{"formula": "α-cristobalite SiO2(101) with 4.9 single silanols per nm²", "case": "Si atom (in Cl2Si; bonded to 2 Cl, and to 2 O of the surface) of the adsorbed product of the step O-H* + O-SiCl3* → (O)2SiCl2* + HCl (earlier: SiCl4 binds at O-H and loses Cl as HCl), coverage 0.61 per nm²", "xc": "r2SCAN ΔSCF on r2SCAN+rVV10 geometries", "remark": "its lab check passed, but had no case like this; the product may have lower forms", "Si 2p3/2 core-level binding energy (CLBE, from the surface's pre-adsorption vacuum level, aligned to one measured peak) [eV]": 109.65, "Si 2p3/2 CLS relative to the substrate component [eV]": 1.01, "initial-state term of ΔEB(Si 2p3/2) relative to the substrate line [eV]": 1.26, "final-state component of the Si 2p3/2 CLS (referenced to the substrate line) [eV]": -0.25}
{"formula": "wurtzite aluminum nitride", "case": "Al vacancy complexed with a Zn-on-Al substitution (V_Al–Zn_Al), charge 0, spin 1, about Cs symmetry, nucleus: Al with 4 N at 1.87 to 1.88 Å, 3.82 Å from the atom with the most spin, mean of 2 alike", "xc": "HSE06", "remark": "the ground state is unsure; may be spin-contaminated", "e²qQ/h of ²⁷Al [MHz]": 3.27, "asymmetry of the EFG tensor": 0.74, "atomic spin population (Voronoi partitioning) [electrons]": 0.001, "net s-electron spin within the atom's projector augmented-wave sphere [electrons]": -0.003, "local p-channel spin population (PAW-sphere projection) [electrons]": -0.005, "Nd↑ − Nd↓ in the atom's PAW sphere [electrons]": 0.005}
{"formula": "carbon", "sg": "Fd-3m", "case": "substitutional Hg (Hg_C), charge +1, spin 3/2, about Td symmetry, nucleus: Hg with 4 C at 1.94 Å, part of the defect, 1.94 Å from the atom with the most spin", "xc": "r2SCAN on HSE06 geometries", "remark": "the isotropic part lacks core polarization", "¹⁹⁹Hg isotropic hyperfine coupling constant A_iso [MHz]": -1316, "anisotropic ¹⁹⁹Hg hyperfine constant b (A∥ = a + 2b) [MHz]": 0.00}
{"formula": "amorphous In-Ga-Zn-O (In:Ga:Zn = 2:1:3)", "case": "13 O atoms (those within 4 Å of the defect) at an O vacancy holding one H (charge +1; as H on metal; the missing O was bonded to 1 In, 1 Ga and 2 Zn; nearest metals Zn at 1.8 Å, Zn at 1.9 Å, In at 2.2 Å, Ga at 2.3 Å and Zn at 3.4 Å)", "xc": "r²SCAN", "remark": "not checked against measurements; a learned potential made the glass; without the cell's charged background, about 0.2 eV higher per unit of positive charge", "average initial-state O 1s BE shift vs. the same atoms in the defect-free cell [eV]": 0.24}
{"formula": "ZrO2:(Mg,Nb) in the polar Pca2₁ phase, on 6.25% and 12.5% of cation sites respectively", "case": "zero external stress, single Zr26Nb4Mg2O64 SQS cell, concerted ferroelectric switching by O migration across the cation layers via Pbcm", "xc": "r2SCAN+rVV10", "transition-state volume per cation [Å^3]": 32.66, "calculated band gap (at the transition state) [eV]": 3.03}
{"formula": "nickel monosilicide", "sg": "Pnma", "case": "C_Ni–O_Ni defect pair, with both C and O off-center,, MnP prototype, 96 atoms in the defect-free supercell", "xc": "RPBE on rescaled r2SCAN geometries", "remark": "not checked against measurements; may include binding to the vacancies beside the guests; the two sharing one site, which wasn't tried, may be lower; the interaction reaches far, so further shells and periodic images may matter", "binding energy of the lowest-energy configuration found (positive = attractive) [eV]": 1.351}
{"formula": "bare Cu(100) substrate", "case": "ordered monolayer of the sulfonic acid C6H6O3S (R-SO3H → RSO3* + ½ H2, R = phenyl), areal density 5.26 nm⁻², 2-molecule supercell", "xc": "BEEF-vdW on rev-vdW-DF2 geometries", "remark": "this kind of calculation missed its lab check; such changes were mostly too negative", "ΔΦ [eV]": -1.57}
{"formula": "HfSiO4", "sg": "I41/amd", "case": "B on Si's site next to N on O's site, charge -1, spin 1/2, about Cs symmetry, nucleus: O with 1 Si at 1.62 Å and 2 Hf at 2.11 to 2.25 Å, 2.88 Å from the atom with the most spin, mean of 2 alike", "xc": "r2SCAN on HSE06 geometries", "remark": "in a test radical the isotropic part was over 25% off the all-electron value", "¹⁷O isotropic hyperfine coupling constant [MHz]": -7.15, "A_dip(¹⁷O) (A∥ = A_iso + 2A_dip) [MHz]": -3.07}
{"formula": "diamond cubic Si", "sg": "Fd-3m", "case": "Ge on Si's site next to N on Si's site, net spin 0 μB at charge +1 and 1 μB at charge 0", "xc": "HISS", "remark": "such values missed their lab check", "relaxation energy in charge state +1, from the equilibrium geometry of charge state 0 [eV]": 0.23, "Huang–Rhys factor in charge state +1, starting from the geometry of charge state 0": 15, "effective phonon energy at charge +1, +1/0 configuration coordinate [meV]": 15, "relaxation energy in charge state 0, from the equilibrium geometry of charge state +1 [eV]": 0.63, "Huang–Rhys factor in charge state 0, starting from the geometry of charge state +1": 32, "effective phonon energy at charge 0, +1/0 configuration coordinate [meV]": 20}
{"formula": "monoclinic hafnium oxide", "case": "S-on-O substitution complexed with a La-on-Hf substitution (S_O–La_Hf), charge -1, on the O site with 3 Hf at 2.04 to 2.14 Å, atom: O with 2 Hf at 1.97 to 2.09 Å and 1 La at 2.25 Å, 2.2 Å from the defect", "xc": "r2SCAN ΔSCF", "remark": "such values missed their lab check", "O 1s core-level shift relative to the same site in the perfect crystal [eV]": -0.54, "O 1s core-level binding energy shift relative to the average over O sites in the perfect crystal [eV]": -0.79, "O 1s BE shift due to initial-state effects, relative to the same lattice site in the pristine bulk [eV]": -0.51, "core-hole screening component of the oxygen 1s XPS chemical shift vs. the same crystallographic site in the defect-free crystal [eV]": -0.03}
{"formula": "bulk MgO crystal", "sg": "Fm-3m", "case": "etch reaction MgO(s) + 2 HCl(g) + en(g) → MgCl2(en)(g) + H2O(g) (en = ethylenediamine)", "xc": "r2SCAN+rVV10", "overall ΔE per removed atom [eV]": -0.81}
{"formula": "polar orthorhombic (Pca21) HfO2 with Sc on 6.25% of the cation sites and compensating vacancies on 1.56% of the O sites", "case": "(111) film at -3% biaxial strain, one quasi-random Hf30Sc2O63 cell, uniform polarization reversal with the polar and spacer layers swapping roles", "xc": "LDA", "remark": "the same calculation in r2SCAN+rVV10 missed its lab check; real films switch at far lower fields", "intrinsic coercive field for forward switching, from the steepest slope of the energy path [MV/cm]": 13.3, "ideal coercive field from the steepest point of the switching energy profile, backward [MV/cm]": 10.1}
{"formula": "corundum (alumina)", "case": "Si-on-Al substitution complexed with a N-on-O substitution (Si_Al–N_O), charge state +1, C1 symmetry", "xc": "PBEsol at r2SCAN's lattice", "⟨d(Si–O)⟩ over 3 O neighbors of the defect Si [Å]": 1.801, "nitrogen–silicon bond distance in the defect center [Å]": 1.790}
{"formula": "iridium", "sg": "Fm-3m", "case": "foreign Si atom on the (111) crystal face, unreconstructed stepped (332) surface, 12.5 Å wide terraces, close-packed B steps with triangular microfacets, one first-layer Ir at the terrace center replaced by Si every 8.1 Å parallel to the step", "xc": "GGA-PBEsol", "height relative to the unrelaxed terrace [Å]": -0.13, "shortest Si-Ir interatomic distance [Å]": 2.60}
{"formula": "InSb (F-43m) with Be replacing 6.25% of the In atoms (9.0×10²⁰ cm⁻³)", "case": "non-SOC calculation, ordered array of charge-neutral dopants, undoped r2SCAN+rVV10 cell parameters", "xc": "TASK on r2SCAN geometries", "remark": "not checked against measurements", "εv − εF for the undoped host with a jellium background at matched hole concentration [eV]": 0.322}
{"formula": "diffusion of the pair of substitutional Mg and a vacancy on Ni sites along the Σ5 (310)[001] symmetric tilt grain boundary in CsCl-type NiAl", "xc": "GGA-PBEsol", "remark": "not checked against measurements; a path might leave an antisite behind; a lower path may exist", "activation energy for migration along [1-30] [eV]": 4.36, "lowest activation energy for migration along the boundary minus that in the bulk [eV]": -0.52, "migration barrier in the easiest direction minus the bulk's, plus the segregation energy [eV]": -2.66}
{"formula": "cubic indium oxide", "case": "Bi-on-In substitution (Bi_In), charge +1, spin 1/2, on the In site with 6 O at a mean 2.19 Å, about C2 symmetry, nucleus: O with 3 In at 2.17 to 2.26 Å and 1 Bi at 2.23 Å, 2.23 Å from the atom with the most spin, mean of 2 alike", "xc": "r2SCAN on HSE06 geometries", "remark": "in a test radical the isotropic part was over 25% off the all-electron value", "¹⁷O isotropic hyperfine coupling constant [MHz]": -52.3, "A_dip(¹⁷O) (A∥ = A_iso + 2A_dip) [MHz]": -16.1}
{"formula": "gaseous YCl2(NHtBu)", "case": "name: (tert-butylamido)dichloroyttrium", "xc": "ωB97X-D3(BJ)", "shortest Y–Cl bond length (central atom to ligand) [Å]": 2.459, "max. central atom-ligand distance d(Y-Cl) [Å]": 2.474, "Y–N distance [Å]": 2.106, "angle between two Y–Cl bonds [degrees]": 123, "smallest angle subtended at yttrium by its chlorine and nitrogen neighbours [degrees]": 112, "widest angle at yttrium between Y–Cl and Y–N bonds [degrees]": 125}
{"formula": "pristine β-Si3N4(10-10)", "case": "Cl atom (in Cl2Zr; bonded to Zr, and to Si of the surface) of reacted ZrCl4 (split into Cl2Zr (on N and Si) and 2 × Cl (on Si)), surface coverage 0.76 nm⁻²", "xc": "HSE06 ΔSCF on r2SCAN+rVV10 geometries", "remark": "its lab check passed, but had no case like this; other products may be lower", "Cl 2p3/2 core-level binding energy (CLBE, from the surface's pre-adsorption vacuum level, aligned to one measured peak) [eV]": 206.63}
{"formula": "Sn_Ga with added H near the a-Al2O3/a-InGaZnO4 interface", "case": "depth in a-InGaZnO4 = 2.5 Å, relative to interface 2", "xc": "HSE06", "remark": "one site in one model; a metastable level; the glass itself may hold the carrier; includes a wider rearrangement of the stack; this method missed its lab check", "(+1/0) charge transition level above the VBM of amorphous InGaZnO4 [eV]": 1.78}
{"formula": "a shorted capacitor of wurtzite Al0.67Sc0.33N (0001) between Ru(0001) electrodes", "case": "8 cation planes thick, ordered alloy with zigzag chains of the rarer cation, hcp Ru strained to fit the film, abrupt single-domain model, with 1 N added for each outermost cation at its top interface", "xc": "TASK on r2SCAN+rVV10 geometries", "remark": "not checked against measurements; such voltages were far off in lab checks, mostly with the wrong sign", "built-in voltage Vbi (top minus bottom electron barrier, D = 0) [V]": 0.78}
{"formula": "amorphous InGaZnO4 with 6.9 OH per nm²", "case": "band of the O-H stretch of hydrogen-bonded OH bonded to Ga and In (the higher in wavenumber of 2 such; one mode per cell) at the reacting site before the step O-SiH2(NEt2)* + H2O → O-SiH2(OH)* + HNEt2 (earlier: SiH2(NEt2)2 binds at O-H and loses NEt2 as HNEt2), 1.2 nm² cell", "xc": "rev-vdW-DF2", "remark": "such values missed their lab check in r2SCAN+rVV10; one small patch, and a learned potential made the glass", "band position (harmonic approximation) [cm-1]": 3257}
{"formula": "wurtzite GaN", "sg": "P63mc", "case": "Fe on Ga's site next to Ge on Ga's site, charge 0, spin 2, about C1 symmetry, nucleus: Fe with 4 N at 2.02 to 2.10 Å, part of the defect and with the most spin", "xc": "HSE06", "remark": "transition-metal guests' couplings missed their lab check; the orbital term is left out, and may be large", "isotropic ⁵⁷Fe hyperfine coupling constant A_iso [MHz]": -14.1, "axial component T of the ⁵⁷Fe hyperfine tensor (A∥ = a_iso + 2T) [MHz]": 5.66}
{"formula": "stibnite antimony trisulfide", "case": "Sn-on-Sb substitution (Sn_Sb), 4c site, 5-fold coordinated by sulfur, average site–S distance 2.70 Å", "xc": "r2SCAN+rVV10 with HSE06 band edges", "remark": "this method missed its lab check on levels", "ZPL energy for electron capture by the 0 charge state [eV]": 1.26, "relaxation energy for electron capture in charge state 0 [eV]": 0.45, "average phonon energy for electron capture in charge state 0 [meV]": 24, "lower bound on the HR factor for electron capture at charge 0": 18.7, "classical electron capture barrier for charge state 0 [eV]": 0.36, "PL band width W(300 K) for electron capture by the 0 state [eV]": 0.37}